Simulation summary

formula  case  method  remark  Gibbs energy barrier at 25 °C (largest rise from the reactants or any minimum reached first) [kJ/mol]  log10 of the Eyring rate per bond in s⁻¹ (25 °C, 1 mol/L of etchant)
reaction of HF with Sn(OH)F₂–OSn(OH)₃ (model compound for SnO₂) that cleaves the Sn–O linkage in aqueous solution  pathway with the entering group first bound to the metal, at 1 M etchant with 3 more explicit waters  LC-ωPBE-D3(BJ)/SMD//B3LYP-D4  this method missed its lab check; the metal has fewer neighbors than in many solids, so may react far more easily than its film; the metal may hold too few waters; ωB97M-V's barriers on metals are below measured ones; forms with a further bridge, which can be much lower, were left out  65.4  1.3